Simulation summary

1. FeCaO2Cl (space group P21/m): r2SCAN+U ρ 3.64 g/cm^3, decomposition energy ΔEd (compound minus competing phases) 48 meV/atom